Task: estimate the PET-OMAD-S (machine-learned potential) result for GaAl2As2P (Cm) (+1.2% uniaxial strain along [100]).
Answer: strain energy per atom 1.163 meV/atom and applied uniaxial stress (σ > 0 for tension) 1.408 GPa